Simulation summary

Within PBEsol, the trigonal Nb₃W₂Mo₄ (101̄0) surface [P3̄m1, trigonal] (11.7 Å slab) is found to have a γ_surf of 3.36 J/m2.

the monoclinic AuAlS₂ (110) surface [P2/c, monoclinic] (15.7 Å slab) was studied in optPBE-vdW, where its VBM depth below vacuum equals 6.34 eV.

A neutral vacancy on the La sublattice (V_La) (next to 3 As, 1 Se and 2 Te) in triclinic La₆As₃TeSe₂ [P1̄, triclinic] (supercell size: 36 atoms) was studied in BEEF-vdW, where its electronic density of states near the Fermi level (within about 0.4 eV) equals 0.435 states/eV per atom.

RuSn4 [Ccce] was studied in r2SCAN+rVV10 (remark: doubtful: it includes the strain energy of another functional's geometry), where its enthalpy of formation equals -0.08 eV atom⁻¹.

Within r2SCAN, a neutral vacancy on the Ta sublattice (V_Ta) (next to 1 C and 2 N) in monoclinic Ta₄CN [C2/m, monoclinic] (supercell size: 36 atoms) is found to have an electronic density of states near the Fermi level (within about 0.4 eV) of 0.302 states/eV per atom.

Within HSE06, monoclinic Ga₃Al₂NP₄ [Cm, monoclinic] is found to have a calculated minimum vertical band gap of 1.676 eV.

the orthorhombic LaYNi₂Ge₄ (110) surface [Amm2, orthorhombic] (4.4 Å slab) was studied in SevenNet-0 (machine-learned potential), where its γ_surf equals 1.00 J/m2.

A neutral vacancy on the Cu sublattice (V_Cu) (next to 4 Ag and 8 Cu) in tetragonal IrAgCu₆ [P4/mmm, tetragonal] (supercell size: 32 atoms) was studied in r2SCAN, where its average outward relaxation of the first-neighbor shell around the defect equals -0.009 Å and its maximum host-atom displacement equals 0.099 Å.

monoclinic Ge₂Sn₄S₄TeSe [Cm, monoclinic] was studied in OFR2 (remark: doubtful: it includes the strain energy of another functional's geometry), where its enthalpy of formation equals -0.30 eV atom⁻¹.

Within r2SCAN, Y5ZrSb6 [C2/m] is found to have a shortest interatomic distance of 2.986 Å.

Within HSE12s, the (010) surface of HgZnS2 [Pna21] (11.9 Å film) is found to have a calculated band gap of 2.42 eV.

the monoclinic CaMgF₄ (110) surface [C2/c, monoclinic] (9.6 Å slab) was studied in r2SCAN+D4, where its conduction band minimum below the vacuum level equals 0.61 eV.